PET-MAD-S 1.6 (machine-learned potential) gives ZrPo in No. 194 a shear modulus (VRH average) of 37.08 GPa, a VRH-averaged elastic modulus E of 96.03 GPa, a stiffness matrix element C11 of 125.0 GPa, a stiffness matrix element C12 of 39.50 GPa, a stiffness matrix element C13 of 63.04 GPa and a stiffness matrix element C33 of 124.7 GPa.
SevenNet-l3i5 (machine-learned potential) gives LiNi3C in Pm-3m a shear modulus (VRH average) of 51.16 GPa, a VRH-averaged elastic modulus E of 139.3 GPa, a stiffness matrix element C11 of 297.9 GPa, a stiffness matrix element C12 of 102.3 GPa, a stiffness matrix element C44 of 32.13 GPa and a Hill-averaged Poisson ratio of 0.361.
DFT-PBEsol gives TaKO<sub>3</sub> in No. 148 a shear modulus (VRH average) of 34.97 GPa, a VRH-averaged elastic modulus E of 91.58 GPa, an energy per atom referenced to the Pm-3m structure of 46.57 meV atom⁻¹, a Hill-averaged Poisson ratio of 0.309 and a v<sub>L</sub> (polycrystal) of 4.643 km s⁻¹. In experiments on TaKO3 (Pm-3m), the shear modulus is 124 GPa, the Young's modulus is 316 GPa and the Poisson's ratio is 0.27.
SevenNet-l3i5 (machine-learned potential) predicts that Mg6CdAl in P4/mmm has a shear modulus (VRH average) of 9.20 GPa, a VRH-averaged elastic modulus E of 25.74 GPa, a stiffness matrix element C11 of 57.47 GPa, a stiffness matrix element C12 of 34.04 GPa, a stiffness matrix element C13 of 35.38 GPa and a stiffness matrix element C33 of 56.03 GPa.